{"formula": "cubic K2NaGdF6", "sg": "Fm-3m", "xc": "HSE06", "calculated energy gap [eV]": 8.1}
{"formula": "orthorhombic MnMoS4", "sg": "Cmm2", "xc": "HSE06", "calculated energy gap [eV]": 0.2}
{"formula": "triclinic C14H8Cl4N2OS", "sg": "P-1", "xc": "HSE06", "calculated energy gap [eV]": 3.8}
{"formula": "hexagonal ScNi2Al3", "sg": "P6/mmm", "xc": "r2SCAN", "calculated energy gap [eV]": 0.0}
{"formula": "Bi2CuVO7", "sg": "P-1", "xc": "HSE06", "calculated energy gap [eV]": 0.8}
{"formula": "rhombohedral SrLaAsTe", "sg": "R3m", "xc": "HSE06", "calculated energy gap [eV]": 1.3}
{"formula": "CaSc2Se4", "sg": "P2/m", "xc": "HSE06", "calculated energy gap [eV]": 1.5}
{"formula": "tetragonal ZnNi2O4", "sg": "I4_1/a", "xc": "r2SCAN+U", "calculated energy gap [eV]": 0.2}